Computed values

Formula; System; Method; Remark; Result
vacuum-separated ZrO₂ (111) slab containing 4 cation planes and constructed from the non-centrosymmetric orthorhombic structure (space group Pca2_1); polar c axis, 46 Å² surface cell with 4 H₂O adsorbed per face and 1 H⁺ moved from the P+ face to the P− face; r²SCAN+rVV10; not checked against measurements; "interlayer spacing between cation layers 1 and 2 (numbered from the positively polarized surface) 2.949 Å; interlayer spacing between cation layers 2 and 3 (numbered from the positively polarized surface) 2.956 Å; interlayer spacing between cation layers 3 and 4 (numbered from the positively polarized surface) 2.955 Å"
vacuum-separated HfO₂ (111) slab containing 2 cation planes and constructed from the non-centrosymmetric orthorhombic structure (space group Pca2_1); P ∥ c, F⁻(ads) on the P+ face and substitutional F_O on the P− face, 1 of each per 45 Å² cell; r²SCAN+rVV10; not checked against measurements; interlayer spacing between cation layers 1 and 2 (numbered from the positively polarized surface) 2.934 Å
unsupported (-101) nanosheet comprising 8 cationic layers of m-Hf₀.₅Zr₀.₅O₂ (P21/c); alternating Hf/Zr layers, coverage of 1 H₂O per 35 Å² surface cell on each side; r²SCAN+rVV10; not checked against measurements; "cation interlayer distance d_1,2, counted from the surface and averaged over the two sides of the slab 1.863 Å; cation interlayer distance d_2,3, counted from the surface and averaged over the two sides of the slab 2.044 Å; cation interlayer distance d_3,4, counted from the surface and averaged over the two sides of the slab 1.986 Å; cation interlayer distance d_4,5, counted from the surface and averaged over the two sides of the slab 1.971 Å"
6-cation-layer unsupported (112) slab of anatase TiO₂ (space group I41/amd); 2 H₂O(ads) per side per cell, cell area 29 Å²; r²SCAN+rVV10; not checked against measurements; "cation interlayer distance d_1,2, counted from the surface and averaged over the two sides of the slab 2.306 Å; cation interlayer distance d_2,3, counted from the surface and averaged over the two sides of the slab 2.325 Å; cation interlayer distance d_3,4, counted from the surface and averaged over the two sides of the slab 2.321 Å"